Within r2SCAN, Y3O2 [#194] is found to have an energy relative to competing phases of 79 meV/atom and a density of states at the Fermi level of 0.27 per eV per atom.